Ba3SnRuO7 (Cmcm) by r2SCAN -> energy of formation -2.35 eV/atom